Simulation summary

Task: estimate the HSE06 result for vacant O site near the boundary between non-crystalline Al2O3 and non-crystalline SiO2 (4.1 Å into the amorphous Al2O3 from interface 2, at a site bonded to 3 Al) (remark: one site in one model; shallow levels aren't counted; includes a wider rearrangement of the stack; a lower structure may be missing).
Answer: stable defect charge at EF − EV = 0, with EV that of a-Al2O3 2 e and defect charge state with the Fermi level at the conduction band edge of amorphous Al2O3 0.00 e